compound  symmetry  case  functional  cell volume per atom [Å³/atom]
Ga₂SSe₂  Cm, no. 8  -  PET-MAD-S 1.6 (machine-learned potential)  26.3
double perovskite Ba₂O₆SbY  -  -  DFT-PBEsol  14.8
MgSSeZn  Pmm2, no. 25  at 0.5 GPa  DFT-PBEsol  22.3
Be₃HgS₂Se₂  Pmm2, no. 25  (001)-plane biaxial strain: -0.8%  LAK  18.7